[r2SCAN meta-GGA] IrZrLi₄O₆ (C2, #5): electron density of states mass = 6.9 m_e, effective density of conduction states at 300 K = 4.6e+20 per cm³, distance to the next conduction band of its spin = 2.54 eV, hole mass = 5.2 m_e, hole density of states mass = 4.8 m_e, effective density of valence states at 300 K = 2.6e+20 per cm³
[r2SCAN+rVV10] C₂₄H₃₂N₂NiO₁₀ (P1̄, #2): electron density of states mass = 4.9 m_e, effective density of conduction states at 300 K = 2.7e+20 per cm³, distance to the next conduction band of its spin = 0.13 eV, distance to the conduction bottom of the other spin = 0.02 eV, hole mass = 10 m_e, hole density of states mass = 6.6 m_e
[r2SCAN+rVV10] BeSb₂ (C2/c, #15): electron density of states mass = 1.1 m_e, effective density of conduction states at 300 K = 2.7e+19 per cm³, distance to the next conduction band = 0.06 eV, hole mass = 0.23 m_e, hole density of states mass = 0.53 m_e, effective density of valence states at 300 K = 9.6e+18 per cm³
[r2SCAN meta-GGA] PbMg₃C₄O₁₂ (R32, #155): electron density of states mass = 5.8 m_e, effective density of conduction states at 300 K = 3.5e+20 per cm³, distance to the next conduction band = 0.00 eV, hole mass = 3.8 m_e, hole density of states mass = 5.9 m_e, effective density of valence states at 300 K = 3.6e+20 per cm³
[r2SCAN+U+rVV10] CdFe2I8 (C2/m): electron density of states mass = 3.6 m_e, effective density of conduction states at 300 K = 1.7e+20 per cm³, distance to the next conduction band of its spin = 0.03 eV, hole mass = 3.0 m_e, hole density of states mass = 3.9 m_e, effective density of valence states at 300 K = 2e+20 per cm³
[r2SCAN meta-GGA] Th2Te3O11 (P21/c): electron density of states mass = 2.3 m_e, effective density of conduction states at 300 K = 8.5e+19 per cm³, distance to the next conduction band = 0.00 eV, hole mass = 3.1 m_e, hole density of states mass = 3.3 m_e, effective density of valence states at 300 K = 1.5e+20 per cm³
[r2SCAN+rVV10] C₁₄H₁₂N₂S₄ (P2₁/c, #14): electron density of states mass = 8.1 m_e, effective density of conduction states at 300 K = 5.8e+20 per cm³, distance to the next conduction band = 0.00 eV, hole mass = 16 m_e, hole density of states mass = 15 m_e, effective density of valence states at 300 K = 1.5e+21 per cm³
[r2SCAN+rVV10] CaNaCs₂Cl₅ (Cmc2₁, #36): electron density of states mass = 0.65 m_e, effective density of conduction states at 300 K = 1.3e+19 per cm³, distance to the next conduction band = 0.04 eV, hole mass = 16 m_e, hole density of states mass = 20 m_e, effective density of valence states at 300 K = 2.3e+21 per cm³
[r2SCAN meta-GGA] MnPaPu2O8 (P-1): electron density of states mass = 8.6 m_e, effective density of conduction states at 300 K = 6.3e+20 per cm³, distance to the next conduction band of its spin = 0.02 eV, distance to the conduction bottom of the other spin = 0.93 eV, hole mass = 4.2 m_e, hole density of states mass = 2.4 m_e
[r2SCAN+rVV10] CsSb₄O₆Cl (P6/mmm, #191): electron density of states mass = 1.6 m_e, effective density of conduction states at 300 K = 5.3e+19 per cm³, distance to the next conduction band = 1.32 eV, hole mass = 2.3 m_e, hole density of states mass = 6.7 m_e, effective density of valence states at 300 K = 4.3e+20 per cm³
[r2SCAN+rVV10] PaMg₂Tl₃Se₆ (C2/m, #12): electron density of states mass = 16 m_e, effective density of conduction states at 300 K = 1.6e+21 per cm³, distance to the next conduction band = 0.05 eV, hole mass = 0.60 m_e, hole density of states mass = 0.83 m_e, effective density of valence states at 300 K = 1.9e+19 per cm³
[r2SCAN+rVV10] Na2GeSe3 (P21/c): electron density of states mass = 0.43 m_e, effective density of conduction states at 300 K = 7e+18 per cm³, distance to the next conduction band = 0.25 eV, hole mass = 0.79 m_e, hole density of states mass = 1.1 m_e, effective density of valence states at 300 K = 2.7e+19 per cm³
[r2SCAN+rVV10] Na2BaOTe (P4/mmm): electron density of states mass = 0.58 m_e, effective density of conduction states at 300 K = 1.1e+19 per cm³, distance to the next conduction band = 0.73 eV, hole mass = 0.85 m_e, hole density of states mass = 7.4 m_e, effective density of valence states at 300 K = 5.1e+20 per cm³
[r2SCAN meta-GGA] Ca4SeS3 (P2/c): electron density of states mass = 1.1 m_e, effective density of conduction states at 300 K = 2.7e+19 per cm³, distance to the next conduction band = 0.00 eV, hole mass = 0.88 m_e, hole density of states mass = 1.2 m_e, effective density of valence states at 300 K = 3.2e+19 per cm³
[r2SCAN+rVV10] C₁₀H₁₅Cl₂CrO (P1̄, #2): electron density of states mass = 9.7 m_e, effective density of conduction states at 300 K = 7.6e+20 per cm³, distance to the next conduction band of its spin = 0.00 eV, distance to the conduction bottom of the other spin = 0.61 eV, hole density of states mass = 11 m_e, effective density of valence states at 300 K = 9.6e+20 per cm³
[r2SCAN meta-GGA] Ra2Ca(BO3)2 (C2/m): electron density of states mass = 0.42 m_e, effective density of conduction states at 300 K = 6.8e+18 per cm³, distance to the next conduction band = 0.66 eV, hole mass = 3.1 m_e, hole density of states mass = 6.9 m_e, effective density of valence states at 300 K = 4.6e+20 per cm³
[r2SCAN+rVV10] FrRb3H4 (I4/mmm): electron density of states mass = 0.79 m_e, effective density of conduction states at 300 K = 1.8e+19 per cm³, distance to the next conduction band = 0.26 eV, hole mass = 0.84 m_e, hole density of states mass = 1.3 m_e, effective density of valence states at 300 K = 3.7e+19 per cm³
[r2SCAN+rVV10] IrRbSe₂ (P3̄m1, #164): electron density of states mass = 1.4 m_e, effective density of conduction states at 300 K = 4.1e+19 per cm³, distance to the next conduction band = 1.16 eV, hole mass = 0.97 m_e, hole density of states mass = 4.3 m_e, effective density of valence states at 300 K = 2.2e+20 per cm³
[r2SCAN+rVV10] Rb4CeU3Te8 (R-3m): electron density of states mass = 0.64 m_e, effective density of conduction states at 300 K = 1.3e+19 per cm³, distance to the next conduction band of its spin = 0.00 eV, distance to the conduction bottom of the other spin = 0.38 eV, hole mass = 0.94 m_e, hole density of states mass = 0.91 m_e
[r2SCAN meta-GGA] W₂GdLiO₈ (P2/c, #13): electron density of states mass = 6.4 m_e, effective density of conduction states at 300 K = 4e+20 per cm³, distance to the next conduction band of its spin = 0.02 eV, hole mass = 3.7 m_e, hole density of states mass = 4.6 m_e, effective density of valence states at 300 K = 2.5e+20 per cm³
[r2SCAN meta-GGA] NaPtIO6 (P-31c): electron density of states mass = 8.8 m_e, effective density of conduction states at 300 K = 6.6e+20 per cm³, distance to the next conduction band = 0.00 eV, hole mass = 5.1 m_e, hole density of states mass = 14 m_e, effective density of valence states at 300 K = 1.3e+21 per cm³
[r2SCAN+rVV10] K4CuAgAs2 (C2/m): electron density of states mass = 0.55 m_e, effective density of conduction states at 300 K = 1e+19 per cm³, distance to the next conduction band = 0.17 eV, hole mass = 2.9 m_e, hole density of states mass = 2.8 m_e, effective density of valence states at 300 K = 1.1e+20 per cm³
[r2SCAN+rVV10] Cd₂HgTe₂Se (Cmc2₁, #36): electron density of states mass = 0.061 m_e, effective density of conduction states at 300 K = 3.8e+17 per cm³, distance to the next conduction band = 1.07 eV, hole mass = 0.79 m_e, hole density of states mass = 0.93 m_e, effective density of valence states at 300 K = 2.3e+19 per cm³
[r2SCAN+U] Rb3Ca2UO6 (C2/m): electron density of states mass = 4.4 m_e, effective density of conduction states at 300 K = 2.3e+20 per cm³, distance to the next conduction band of its spin = 0.01 eV, distance to the conduction bottom of the other spin = 0.14 eV, hole density of states mass = 26 m_e, effective density of valence states at 300 K = 3.3e+21 per cm³